DFT results

HSE06 hybrid DFT predicts that the O_i-Ti_Hf associate in ferroelectric orthorhombic HfO2 (charge +1, spin 1/2, about C1 symmetry, nucleus: O with 3 Hf at 2.05 to 2.13 Å and 1 Ti at 2.70 Å, 2.52 Å from the atom with the most spin) (remark: this charge is never the stable one; the electron may be partly the host's own) has an isotropic ¹⁷O hyperfine coupling a of -7.64 MHz, an axial ¹⁷O hyperfine coupling b (A∥ = a + 2b) of -4.22 MHz, a quadrupole coupling eQVzz/h of ¹⁷O of -0.90 MHz, a field-gradient asymmetry η of 0.45, a net spin on the atom (in its Voronoi cell) of 0.022 electrons and a net s spin on the atom (in its PAW sphere) of 0.001 electrons. PBEsol on HSE06 geometries predicts that the Y_Al-Mg_Al associate in alpha-Al2O3 (charge +2, spin 3/2, about C1 symmetry, nucleus: O with 3 Al at 1.89 to 2.14 Å, with the most spin) has an isotropic ¹⁷O hyperfine coupling a of -9.03 MHz, an axial ¹⁷O hyperfine coupling b (A∥ = a + 2b) of -26.6 MHz, a quadrupole coupling eQVzz/h of ¹⁷O of -7.38 MHz and a net spin on the atom (in its Voronoi cell) of 0.524 electrons. DD-PBE0 on HSE06 geometries gives the Au_Zr defect in monoclinic ZrO2 (space group P21/c) (charge -2, spin 1/2, about C1 symmetry, nucleus: O with 4 Zr at 2.11 to 2.28 Å, 4.49 Å from the atom with the most spin) an isotropic ¹⁷O hyperfine coupling a of -4.47 MHz, an axial ¹⁷O hyperfine coupling b (A∥ = a + 2b) of -1.58 MHz, a quadrupole coupling eQVzz/h of ¹⁷O of -0.72 MHz and a net spin on the atom (in its Voronoi cell) of 0.010 electrons. r2SCAN on HSE06 geometries gives Ge on Y's site next to interstitial O in cubic Y2O3 (space group Ia-3) (charge 0, spin 1/2, on the Y site with 6 O at a mean 2.28 Å, about C1 symmetry, nucleus: O with 4 Y at 2.24 to 2.38 Å and 1 O at 2.56 Å, 2.56 Å from the atom with the most spin) (remark: this charge is never the stable one; in a test radical the isotropic part was over 25% off the all-electron value) an isotropic ¹⁷O hyperfine coupling a of -15.8 MHz and an axial ¹⁷O hyperfine coupling b (A∥ = a + 2b) of -8.67 MHz. DD-PBE0 on HSE06 geometries predicts that the N_O-N_O associate in ordered Hf0.5Zr0.5O2 (space group Pc) (polar orthorhombic phase, Hf and Zr in alternate (001) planes, charge +3, spin 1/2, on the O site with 2 Hf and 1 Zr at a mean 2.11 Å and the O site with 2 Hf and 2 Zr at a mean 2.19 Å, about C1 symmetry, nucleus: O with 2 Hf at 2.04 to 2.15 Å and 1 Zr at 2.18 Å, 2.61 Å from the atom with the most spin) has an isotropic ¹⁷O hyperfine coupling a of -9.77 MHz, an axial ¹⁷O hyperfine coupling b (A∥ = a + 2b) of -3.98 MHz, a quadrupole coupling eQVzz/h of ¹⁷O of 0.96 MHz and a net spin on the atom (in its Voronoi cell) of 0.024 electrons. PBEsol on HSE06 geometries gives the Mg_Ga-Cl_O associate in β-Ga2O3 (space group C2/m) (charge +1, spin 1/2, on the O site with 3 Ga at a mean 1.91 Å and the Ga site with 6 O at a mean 2.00 Å, about C1 symmetry, nucleus: O with 2 Ga at 1.82 Å and 1 Mg at 1.95 Å, 2.82 Å from the atom with the most spin) an isotropic ¹⁷O hyperfine coupling a of -6.37 MHz, an axial ¹⁷O hyperfine coupling b (A∥ = a + 2b) of -13.8 MHz, a quadrupole coupling eQVzz/h of ¹⁷O of 4.25 MHz and a net spin on the atom (in its Voronoi cell) of 0.089 electrons. r2SCAN on HSE06 geometries gives the Ag_Mg defect in MgO (charge +2, spin 1/2, about D4h symmetry, nucleus: O with 1 Ag at 2.02 Å and 5 Mg at 2.15 to 2.27 Å, 2.02 Å from the atom with the most spin, mean of 4 alike) (remark: in a test radical the isotropic part was over 25% off the all-electron value) an isotropic ¹⁷O hyperfine coupling a of -12.6 MHz and an axial ¹⁷O hyperfine coupling b (A∥ = a + 2b) of -6.75 MHz. PBEsol on HSE06 geometries gives the H_i-Al_Ge associate in α-quartz GeO2 (space group P3121) (charge +1, spin 1/2, about C1 symmetry, nucleus: O with 1 Al at 1.69 Å and 1 Ge at 1.73 Å, 2.8 Å from the atom with the most spin) (remark: HSE06, which gave the structure, may spread the hole too far) an isotropic ¹⁷O hyperfine coupling a of -3.01 MHz, an axial ¹⁷O hyperfine coupling b (A∥ = a + 2b) of -16.5 MHz, a quadrupole coupling eQVzz/h of ¹⁷O of -4.94 MHz and a net spin on the atom (in its Voronoi cell) of 0.109 electrons.